DFT results

At the DFT (r2SCAN) level, the Ti-Pt-Au compound TiPt₂Au (space group No. 123) shows an imaginary part of the dielectric constant due to interband transitions at 3 eV of 40 and an imaginary part of the dielectric constant due to interband transitions at 5 eV of 7.7.
At the DFT (r2SCAN) level, TiTa2AlC2 (space group P63/mmc) shows an imaginary part of the dielectric constant due to interband transitions at 0.5 eV of 24, an imaginary part of the dielectric constant due to interband transitions at 0.75 eV of 21, an imaginary part of the dielectric constant due to interband transitions at 1 eV of 22, an imaginary part of the dielectric constant due to interband transitions at 1.25 eV of 22, an imaginary part of the dielectric constant due to interband transitions at 1.5 eV of 18 and an imaginary part of the dielectric constant due to interband transitions at 2 eV of 23.
According to DFT (r2SCAN), the V-Fe-Ga compound V₃Fe₄Ga (space group No. 166) has an imaginary part of the dielectric constant due to interband transitions at 0.5 eV of 71, an imaginary part of the dielectric constant due to interband transitions at 0.75 eV of 53, an imaginary part of the dielectric constant due to interband transitions at 1 eV of 51, an imaginary part of the dielectric constant due to interband transitions at 1.25 eV of 34, an imaginary part of the dielectric constant due to interband transitions at 1.5 eV of 28 and an imaginary part of the dielectric constant due to interband transitions at 2 eV of 19.
According to DFT (r2SCAN), the Sc-Cu-In compound Sc₃Cu₂In (space group No. 123) has an imaginary part of the dielectric constant due to interband transitions at 0.5 eV of 36, an imaginary part of the dielectric constant due to interband transitions at 0.75 eV of 15, an imaginary part of the dielectric constant due to interband transitions at 1 eV of 11, an imaginary part of the dielectric constant due to interband transitions at 1.25 eV of 15, an imaginary part of the dielectric constant due to interband transitions at 1.5 eV of 15 and an imaginary part of the dielectric constant due to interband transitions at 2 eV of 13.
At the DFT (r2SCAN) level, LaScS₂ (lanthanum scandium sulfide) (space group No. 166) shows an imaginary part of the dielectric constant due to interband transitions at 0.5 eV of 63, an imaginary part of the dielectric constant due to interband transitions at 0.75 eV of 15, an imaginary part of the dielectric constant due to interband transitions at 1 eV of 5.1, an imaginary part of the dielectric constant due to interband transitions at 1.25 eV of 2.9, an imaginary part of the dielectric constant due to interband transitions at 1.5 eV of 2.1 and an imaginary part of the dielectric constant due to interband transitions at 2 eV of 1.9.
At the DFT (r2SCAN) level, Ta₂Nb₂C₃ (tantalum niobium carbide) (space group No. 12) shows an imaginary part of the dielectric constant due to interband transitions at 0.5 eV of 28, an imaginary part of the dielectric constant due to interband transitions at 0.75 eV of 31, an imaginary part of the dielectric constant due to interband transitions at 1 eV of 32, an imaginary part of the dielectric constant due to interband transitions at 1.25 eV of 31, an imaginary part of the dielectric constant due to interband transitions at 1.5 eV of 25 and an imaginary part of the dielectric constant due to interband transitions at 2 eV of 21.
At the DFT (r2SCAN) level, BaAgGa₂Ge (barium silver gallium germanide) (space group No. 44) shows an imaginary part of the dielectric constant due to interband transitions at 3 eV of 16 and an imaginary part of the dielectric constant due to interband transitions at 5 eV of 6.4.
According to DFT (r2SCAN), LaNiP (lanthanum nickel phosphide) (space group No. 194) has an imaginary part of the dielectric constant due to interband transitions at 3 eV of 9.6 and an imaginary part of the dielectric constant due to interband transitions at 5 eV of 6.5.
According to r2SCAN+U, SrNbV₂O₈ (strontium niobium vanadium oxide) (space group No. 164) has an imaginary part of the dielectric constant due to interband transitions at 0.5 eV of 6.7, an imaginary part of the dielectric constant due to interband transitions at 0.75 eV of 7.2, an imaginary part of the dielectric constant due to interband transitions at 1 eV of 4.6, an imaginary part of the dielectric constant due to interband transitions at 1.25 eV of 1.2, an imaginary part of the dielectric constant due to interband transitions at 1.5 eV of 0.40 and an imaginary part of the dielectric constant due to interband transitions at 2 eV of 0.13.
According to DFT (r2SCAN), C1 Hf2 P1 (space group No. 194) has an imaginary part of the dielectric constant due to interband transitions at 3 eV of 18 and an imaginary part of the dielectric constant due to interband transitions at 5 eV of 8.9.
According to DFT (r2SCAN), the Y-Pt-In-Al compound Y₂Pt₄InAl₃ (space group No. 115) has an imaginary part of the dielectric constant due to interband transitions at 3 eV of 8.2 and an imaginary part of the dielectric constant due to interband transitions at 5 eV of 7.8.
At the DFT (r2SCAN) level, SrAuAs (strontium gold arsenide) (space group No. 194) shows an imaginary part of the dielectric constant due to interband transitions at 3 eV of 12 and an imaginary part of the dielectric constant due to interband transitions at 5 eV of 6.1.